[DD-r2SCAN] α-quartz SiO₂, Sn(Si)-V(O) complex, net spin 1 μB at charge +1 and 0 μB at charge 0 (remark: one charge is never the lowest (negative U)): mass-weighted displacement ΔQ between charge states +1 and 0 = 10.58 amu^½ Å, largest atomic displacement between the +1 and 0 charge states = 1.45 angstrom
[binary-encounter-Bethe (BEB) theory on Hartree-Fock orbitals with an ωB97M-V threshold] gaseous Fe(OH)2, name: dihydroxoiron (remark: not checked against measurements; Hartree-Fock's electronic state may differ from DFT's): ⟨σ_ion v⟩ for Maxwellian electrons at kT_e = 2 eV = 1.4e-16 m³/s, ⟨σ_ion v⟩ for Maxwellian electrons at kT_e = 3 eV = 1.1e-15 m³/s, ⟨σ_ion v⟩ for Maxwellian electrons at kT_e = 5 eV = 7.6e-15 m³/s, ⟨σ_ion v⟩ for Maxwellian electrons at kT_e = 10 eV = 4.2e-14 m³/s
[transition-state theory on rev-vdW-DF2//r2SCAN+rVV10] W(110) (clean surface), reaction HfCpCl3 → C5H4Cl3Hf* + H* (by C-H scission; HfCpCl3 = trichloro(cyclopentadienyl)hafnium) at a full inhibitor layer of bis(dimethylamino)dimethylsilane (bound by SiMe2(NMe2)2 → SiC4H12N* + C2H6N*; 1.3 per nm²), 1.48 nm² cell, gas at 10 Pa (remark: not checked against measurements; assumes that the H is carried off; the inhibitors move aside, over an unknown barrier; with estimated vibrations): log10 of the site-normalised net rate (s⁻¹) at 150 °C, parallel reactions not considered = -14.3, log10 of the site-normalised net rate (s⁻¹) at 250 °C, parallel reactions not considered = -11.9, log10 of the site-normalised net rate (s⁻¹) at 350 °C, parallel reactions not considered = -10.2
[HSE06 on r2SCAN geometries] In-Ga-Zn oxide (amorphous, 1:3:6 metal atomic ratio), Ga atom (neighbours O at 1.86, 1.93 and 1.94 Å; nearest metal Zn at 2.84 Å; 1.7 Å from the defect) with the most spin in its sphere at an O vacancy (charge +1; the missing O was bonded to 1 Ga and 3 Zn; nearest metals Ga at 1.7 Å, Zn at 2.1 Å, Zn at 2.4 Å, Zn at 2.7 Å and Zn at 3.3 Å) (remark: not checked against measurements; a learned potential made the glass; this method's Ga and In couplings were 30 to 70% too small in two measured radicals; the isotropic part lacks core polarization; this form is never the stable one in HSE06): isotropic hyperfine coupling a_iso of gallium-69 = 2899 MHz, ⁶⁹Ga hyperfine tensor principal component with the smallest absolute value = 2837 MHz, intermediate-magnitude principal value of the ⁶⁹Ga hyperfine tensor = 2841 MHz, largest-magnitude principal component of the gallium-69 hyperfine interaction = 3019 MHz
[r2SCAN+rVV10//rev-vdW-DF2] reaction Ru(CH2CHCHCH2)(CO)3(g) + 1/3 (CH3)3CNH2(g) → Ru(s) + CH2CHCHCH2(g) + 5/6 CH3CCH(g) + 3/2 CO2(g) + 1/3 HCN(g) (remark: this method missed its lab check, putting depositions too far uphill): ΔE_elec of reaction = 1.94 eV, reaction free energy ΔG(T = 200 °C, p_i = 1 bar for each gas) = 0.19 eV, reaction free energy ΔG(T = 300 °C, p_i = 1 bar for each gas) = -0.15 eV, reaction free energy ΔG(T = 400 °C, p_i = 1 bar for each gas) = -0.48 eV
[HSE06 on r2SCAN geometries] In-Ga-Zn oxide (amorphous, 2:1:3 metal atomic ratio), O atom (bonded to 4 In; 3.80 Å from the defect) at an O vacancy (charge +2; the missing O was bonded to 2 In and 1 Zn; nearest metals Zn at 2.1 Å, In at 2.2 Å, In at 2.3 Å, In at 3.3 Å and Zn at 3.5 Å) (remark: such values missed their lab check; a learned potential made the glass): C_Q(¹⁷O) = -1.63 MHz
[r2SCAN+rVV10//rev-vdW-DF2] reaction Mo(acac)3(g) + 9/2 HCHO(g) → Mo(s) + 9/2 C2H2(g) + 21/2 CO(g) + 21/2 H2(g), acac: acetylacetonate (remark: this method missed its lab check, putting depositions too far uphill): ΔE_elec of reaction = 25.44 eV, reaction free energy ΔG(T = 200 °C, p_i = 1 bar for each gas) = 8.95 eV, reaction free energy ΔG(T = 300 °C, p_i = 1 bar for each gas) = 6.11 eV, reaction free energy ΔG(T = 400 °C, p_i = 1 bar for each gas) = 3.26 eV
[B3LYP-D4/C-PCM with no outer waters] [Cu(C₄H₃O₆)(H₂O)₃]⁻(aq), square pyramidal, doublet, ligand bound by 1 alcohol O and 1 carboxyl O, protonated at alcohol O; ligand, in any protonation state: L-tartrate: internuclear distance between the most positively charged H and the O bonded to it = 0.972 angstrom, zero-point vibrational energy (ZPVE) = 403.8 kJ/mol, CN_Cu = 5
[G0W0@r2SCAN + r2SCAN relaxation energies] InAl₇N₈ in Cm, point defect Wᵢ, an ordered alloy (remark: a lower state may be missing; spin-orbit coupling matters here, and is left out; less sure for a partly filled d or f shell; the host's gap may be too narrow; not converged with the cell's size; not checked against measurements): (0/+1) CTL above the VBM = 4.34 eV
[r2SCAN-D4//ωB97X-D3(BJ)] gas-phase ion-pair formation e⁻ + Se(tBu)Cl → Se(tBu)⁺ + Cl⁻ + e⁻ (remark: not checked against measurements): thermochemical threshold E_th(0 K) = 7.51 eV
[HSE06 on r2SCAN geometries] Si in Fd3̄m, As substituting for Si at the 30° Shockley partial, Burgers vector 1/6⟨112⟩, line along ⟨110⟩, glide plane (111), core structure: glide set, with its core atoms paired along the line, one defect per 15.4 Å of line (remark: not checked against measurements): ground-state charge of the core-segregated defect with E_F at the middle of the band gap = 1 e, most stable charge state in the bulk with the Fermi level at mid-gap = 1 e
[HSE06 ΔSCF on r2SCAN geometries] amorphous phase of InGaZnO₄ (270 K/ps quench), metal atom (of those within 4 Å) whose 1s level changes most at an O vacancy (charge +2) (remark: not checked against measurements; a learned potential made the glass; without the cell's charged background, about 0.2 eV higher per unit of positive charge; some sites aren't minima in HSE06; some sites include a lasting rearrangement of the glass): ΔE_B(In 3d) relative to the In average in the defect-free film (mean of 13 sites where the atom is In) = 0.48 eV, minimum In 3d core-level binding-energy shift over 13 In sites (relative to the In mean in the defect-free film) = 0.02 eV, In 3d binding energy minus its mean over In atoms in the defect-free film, highest of 13 sites where the atom in question is In = 0.88 eV, mean In 3d binding energy of the 4 sites bound to 4 O minus that of all In atoms in the defect-free film = 0.70 eV, mean In 3d binding energy of the 7 sites bound to 5 O minus that of all In atoms in the defect-free film = 0.36 eV